{"formula": "BaZrO3 (perovskite, 8 f.u.) with Y-for-Zr substitution (×1) and interstitial H (×1)", "case": "most favorable arrangement found, P1 symmetry, no external stress", "xc": "r2SCAN+rVV10", "remark": "not checked against measurements", "average bond length d_av of Ba [Å]": 2.937, "length of the shortest bond to any barium atom [Å]": 2.687, "effective coordination number (ECoN) of Ba": 11.0, "maximum Ba displacement from the ideal position [Å]": 0.12, "average bond length d_av of Zr [Å]": 2.106, "length of the shortest bond to any zirconium atom [Å]": 1.962}